Calculated properties

formula; case; theory; remark; result
amorphous In-Ga oxide (In:Ga = 1:1); "In atom (bonded to 6 O; 3.36 Å from the defect) at interstitial H (charge +1; as a hydroxyl; nearest metals In at 2.6 Å, In at 2.6 Å, In at 3.0 Å, In at 3.4 Å and In at 3.4 Å)"; r2SCAN; "not checked against measurements; a learned potential made the glass; without the cell's charged background, about 0.2 eV higher per unit of positive charge; with the core hole its sign may differ"; "initial-state In 1s binding-energy shift (relative to its element's mean in the defect-free film) 0.21 eV; initial-state In 1s binding-energy shift (relative to the same atom without the defect) 0.00 eV"
IrHF5 + H2 → IrH2F4 + HF (gas-phase protonolysis); -; PW6B95-D3(BJ)//ωB97X-D3(BJ); "the same calculation in ωB97M-V missed its lab check on transition metals' reaction enthalpies; a species has a lower, rearranged form; strong spin-orbit coupling is left out"; reaction enthalpy at 298 K -147.9 kJ/mol
gas-phase reaction Hf(MeCp)2(CH3)2 + cyclo[NHSiH2NHSiH2] → Hf(NHSiH2NHSiH2CH3)(MeCp)2(CH3); "second reactant: a molecular model of a silazane ring of two Si; surface modeled: silicon nitride"; transition-state theory with Eckart tunneling on ωB97M-V//ωB97X-D3(BJ); "not checked against measurements; a structure keeps a stray imaginary mode"; "log10 of the rate constant in cm³ molecule⁻¹ s⁻¹ (100 °C, high-pressure limit) -24.6; log10 of the rate constant in cm³ molecule⁻¹ s⁻¹ (200 °C, high-pressure limit) -23.1; log10 of the rate constant in cm³ molecule⁻¹ s⁻¹ (300 °C, high-pressure limit) -22.1; log10 of the rate constant in cm³ molecule⁻¹ s⁻¹ (400 °C, high-pressure limit) -21.4"
a-InZnO (In:Zn = 5:1); In atom (bonded to 5 O at 2.07 to 2.15 Å), quenched structure 3, no defects; r2SCAN; "such values missed their lab check, which had only other elements; a learned potential made the glass"; "quadrupole coupling C_Q of ¹¹⁵In 191 MHz; field-gradient asymmetry η 0.24"
Si vacancy decorated with 2 H atoms near the interface of HfSiO4 on Si(001); 3.1 Å deep in Si, interface 1, top HfSiO4/Si(001) interface; HSE06; one site in one model; net spin moment (charge state -2) 0.00 μB
β-gallium oxide; Al_Ga-Mg_Ga pair, charge +1, spin 1, on the Ga site with 6 O at a mean 2.00 Å and the Ga site with 6 O at a mean 2.00 Å, about C1 symmetry, nucleus: Mg with 6 O at 1.96 to 2.16 Å, part of the defect, 2.14 Å from the atom with the most spin; r2SCAN on HSE06 geometries; the isotropic part lacks core polarization; "isotropic ²⁵Mg hyperfine coupling a 1.84 MHz; axial ²⁵Mg hyperfine coupling b (A∥ = a + 2b) 0.09 MHz"
diamond(100)-(2×1), with one H on each dimer atom, after replacing 4.0 H per nm² by Br; reaction H(surface) + 1/2 Br2(g) → Br(surface) + 1/2 H2(g), A = 1.01 nm² per surface cell; RPBE//r2SCAN+rVV10; r2SCAN+rVV10 missed its lab check on metals; mean reaction energy (from zero up to this coverage) 0.50 eV
amorphous HfO2 on monolayer WSe2; "O atom (bonded to 1 H at 0.99 Å and 3 Hf at 2.23 to 2.52 Å; bonded to the added H; 6.7 Å into the amorphous HfO2 from the interface) at interstitial H (charge +1; 6.7 Å into the amorphous HfO2 from the interface) in a stack"; r2SCAN ΔSCF on HSE06+D3(BJ) geometries; "atoms' shifts narrowly missed their lab check; one small model of the interface; includes a wider rearrangement of the stack"; core-level O 1s binding-energy shift (relative to the same atom without the defect) 1.54 eV